Calculated properties

Crystal  Symmetry  System  Functional  Remark  Result
MgGa2SiN4  Pmn21  temperature: 300, grain: 20  Boltzmann equation in r²SCAN+rVV10  -  directionally averaged lattice thermal conductivity κL at room temperature from the r2SCAN phonon BTE 76.51 W/m·K; minimum principal component of κph(300 K) from the BTE at the r²SCAN level 70.86 W/m·K; lattice thermal conductivity anisotropy ratio κ_max/κ_min at room temperature (BTE, r2SCAN) 1.14; mean relative phonon linewidth at room temperature (BTE, r2SCAN) 0.40 %; fractional contribution of intermode tunnelling to κph at room temperature from the phonon Boltzmann equation in r2SCAN 0.23 %; direction-averaged lattice thermal conductivity κL for 20 nm grains at room temperature from dispersion-corrected r2SCAN 8.7 W/m·K
tetragonal AgCuAl₂S₄  I4̄  temperature: 300  Boltzmann equation in r²SCAN  -  directionally averaged lattice thermal conductivity κL at room temperature from the r2SCAN phonon BTE 1.98 W/m·K; minimum over directions of the r2SCAN lattice thermal conductivity (LTC) at room temperature 1.78 W/m·K; ratio of the largest to the smallest principal lattice thermal conductivity at room temperature calculated with r2SCAN 1.17; mean relative phonon linewidth at room temperature (r2SCAN) 3.4 %; fractional contribution of intermode tunnelling to κph at room temperature from the phonon Boltzmann equation in r2SCAN 7.28 %
tetragonal MgZnPtO₄  P4₁22  temperature: 300  Boltzmann equation in r²SCAN  -  directionally averaged lattice thermal conductivity κL at room temperature from the r2SCAN phonon BTE 30.19 W/m·K; minimum over directions of the r2SCAN lattice thermal conductivity (LTC) at room temperature 29.0 W/m·K; ratio of the largest to the smallest principal lattice thermal conductivity at room temperature calculated with r2SCAN 1.12; mean relative phonon linewidth at room temperature (r2SCAN) 0.7 %; fractional contribution of intermode tunnelling to κph at room temperature from the phonon Boltzmann equation in r2SCAN 1.00 %
monoclinic Ca₂Mn₃O₈  C2/m  temperature: 300  Boltzmann equation in r²SCAN  without scattering by spins  directionally averaged lattice thermal conductivity κL at room temperature from the r2SCAN phonon BTE 16.04 W/m·K; minimum principal component of κph(300 K) from the BTE at the r²SCAN level 11.92 W/m·K; lattice thermal conductivity anisotropy ratio κ_max/κ_min at room temperature (BTE, r2SCAN) 1.63
rhombohedral CaTi(BO₃)₂  R3̄  temperature: 300  Boltzmann equation in r²SCAN  -  directionally averaged lattice thermal conductivity κL at room temperature from the r2SCAN phonon BTE 8.89 W/m·K; minimum over directions of the r2SCAN lattice thermal conductivity (LTC) at room temperature 6.38 W/m·K; lattice thermal conductivity anisotropy ratio κ_max/κ_min at room temperature (BTE, r2SCAN) 1.59; mean relative phonon linewidth at room temperature (BTE, r2SCAN) 1.52 %; fractional contribution of intermode tunnelling to κph at room temperature from the phonon Boltzmann equation in r2SCAN 4.32 %
Ge2Te3  P-31m  -  Boltzmann equation in r²SCAN+D4  without scattering by electrons  directionally averaged lattice thermal conductivity κL at room temperature from the r2SCAN phonon BTE 1.83 W/m·K; minimum principal component of κph(300 K) from the BTE at the r²SCAN level 0.83 W/m·K; κL,max/κL,min (r2SCAN+vdW, 300 K) 2.81
triclinic Cu₂ZnGeTeS₃  P1  temperature: 300  Boltzmann equation in r²SCAN  -  directionally averaged lattice thermal conductivity κL at room temperature from the r2SCAN phonon BTE 6.38 W/m·K; minimum over directions of the r2SCAN lattice thermal conductivity (LTC) at room temperature 6.03 W/m·K; lattice thermal conductivity anisotropy ratio κ_max/κ_min at room temperature (BTE, r2SCAN) 1.10; mean relative phonon linewidth at room temperature (BTE, r2SCAN) 2.78 %; fractional contribution of intermode tunnelling to κph at room temperature from the phonon Boltzmann equation in r2SCAN 1.71 %
Ti5Al2CN2  R3m  temperature: 300, grain: 20  Boltzmann equation in r²SCAN  without scattering by electrons; metallic, and in good metals electrons carry most of the heat; the lattice part leaves out scattering by electrons, so may be too high  directionally averaged lattice thermal conductivity κL at room temperature from the r2SCAN phonon BTE 30.74 W/m·K; minimum principal component of κph(300 K) from the BTE at the r²SCAN level 14.96 W/m·K; lattice thermal conductivity anisotropy ratio κ_max/κ_min at room temperature (BTE, r2SCAN) 2.58; direction-averaged κL (r2SCAN, 300 K, 20 nm grains) 9.91 W/m·K
monoclinic Cu₂CdSnTe₂Se₂  C2  temperature: 300  Boltzmann equation in r²SCAN  without scattering by electrons  directionally averaged lattice thermal conductivity κL at room temperature from the r2SCAN phonon BTE 4.09 W/m·K; minimum principal component of κph(300 K) from the BTE at the r²SCAN level 3.71 W/m·K; lattice thermal conductivity anisotropy ratio κ_max/κ_min at room temperature (BTE, r2SCAN) 1.17
Cd3Te2S  P3m1  -  Boltzmann equation in r²SCAN  -  directionally averaged lattice thermal conductivity κL at room temperature from the r2SCAN phonon BTE 3.55 W/m·K; minimum principal component of κph(300 K) from the BTE at the r²SCAN level 3.47 W/m·K; lattice thermal conductivity anisotropy ratio κ_max/κ_min at room temperature (BTE, r2SCAN) 1.04; mean relative phonon linewidth at room temperature (BTE, r2SCAN) 2.99 %; fractional contribution of intermode tunnelling to κph at room temperature from the phonon Boltzmann equation in r2SCAN 2.28 %
Mg2Cd3Se5  Cmc21  temperature: 300  Boltzmann equation in r²SCAN+rVV10  -  directionally averaged lattice thermal conductivity κL at room temperature from the r2SCAN phonon BTE 3.16 W/m·K; lattice thermal conductivity along the least conductive direction at room temperature (dispersion-corrected r2SCAN) 2.76 W/m·K; κL,max/κL,min (r2SCAN+vdW, 300 K) 1.41; mode-averaged phonon linewidth normalized by frequency at room temperature in r2SCAN with van der Waals corrections 1.6 %; fractional contribution of intermode tunnelling to κph at room temperature from the phonon Boltzmann equation in r2SCAN 4.43 %
ZrSnO4  P2/c  temperature: 300, grain: 20  Boltzmann equation in r²SCAN  -  directionally averaged lattice thermal conductivity κL at room temperature from the r2SCAN phonon BTE 12.46 W/m·K; minimum principal component of κph(300 K) from the BTE at the r²SCAN level 10.16 W/m·K; lattice thermal conductivity anisotropy ratio κ_max/κ_min at room temperature (BTE, r2SCAN) 1.36; mean relative phonon linewidth at room temperature (BTE, r2SCAN) 1.35 %; fractional contribution of intermode tunnelling to κph at room temperature from the phonon Boltzmann equation in r2SCAN 3.04 %; direction-averaged κL (r2SCAN, 300 K, 20 nm grains) 4.89 W/m·K
Sc2Se2S  Fddd  temperature: 300  Boltzmann equation in r²SCAN  -  directionally averaged lattice thermal conductivity κL at room temperature from the r2SCAN phonon BTE 4.23 W/m·K; minimum principal component of κph(300 K) from the BTE at the r²SCAN level 4.04 W/m·K; lattice thermal conductivity anisotropy ratio κ_max/κ_min at room temperature (BTE, r2SCAN) 1.10; mean relative phonon linewidth at room temperature (BTE, r2SCAN) 1.44 %; fractional contribution of intermode tunnelling to κph at room temperature from the phonon Boltzmann equation in r2SCAN 6.90 %
orthorhombic Cd₂ZnTe₃  Imm2  temperature: 300  Boltzmann equation in r²SCAN+rVV10  -  directionally averaged lattice thermal conductivity κL at room temperature from the r2SCAN phonon BTE 4.46 W/m·K; lattice thermal conductivity along the least conductive direction at room temperature (dispersion-corrected r2SCAN) 4.08 W/m·K; κL,max/κL,min (r2SCAN+vdW, 300 K) 1.17; mode-averaged phonon linewidth normalized by frequency at room temperature in r2SCAN with van der Waals corrections 1.9 %; fractional contribution of intermode tunnelling to κph at room temperature from the phonon Boltzmann equation in r2SCAN 1.69 %
monoclinic Mg₂NbN₃  P2₁/c  temperature: 300  Boltzmann equation in r²SCAN  -  directionally averaged lattice thermal conductivity κL at room temperature from the r2SCAN phonon BTE 6.82 W/m·K; minimum over directions of the r2SCAN lattice thermal conductivity (LTC) at room temperature 6.09 W/m·K; lattice thermal conductivity anisotropy ratio κ_max/κ_min at room temperature (BTE, r2SCAN) 1.21; mean relative phonon linewidth at room temperature (BTE, r2SCAN) 2.11 %
orthorhombic LiHgVO₄  Cmcm  temperature: 300  Boltzmann equation in r²SCAN+rVV10  -  directionally averaged lattice thermal conductivity κL at room temperature from the r2SCAN phonon BTE 3.17 W/m·K; minimum principal component of κph(300 K) from the BTE at the r²SCAN level 2.34 W/m·K; κL,max/κL,min (r2SCAN+vdW, 300 K) 1.56; mode-averaged phonon linewidth normalized by frequency at room temperature in r2SCAN with van der Waals corrections 3.6 %; fractional contribution of intermode tunnelling to κph at room temperature from the phonon Boltzmann equation in r2SCAN 9.68 %